{"compound": "amorphous HfO2 with 6.7 OH per nm²", "system": "reaction LaCp3 → La(C5H5)2* + C5H5* (LaCp3 = tris(cyclopentadienyl)lanthanum), 1.19 nm² cell, gas at 10 Pa", "method": "transition-state theory on ωB97M-V//r2SCAN+rVV10", "remark": "r2SCAN+rVV10 missed its lab check on sticking probabilities; one patch of a glass that a learned potential made; the product can fall back, so it assumes a further step that takes 1 s; with estimated vibrations", "log10 of the net rate per site in s⁻¹, ignoring competing reactions (150 °C)": -2.8, "log10 of the net rate per site in s⁻¹, ignoring competing reactions (250 °C)": -2.3, "log10 of the net rate per site in s⁻¹, ignoring competing reactions (350 °C)": -3.3, "log10 of the net rate per site in s⁻¹, ignoring competing reactions (450 °C)": -4.9}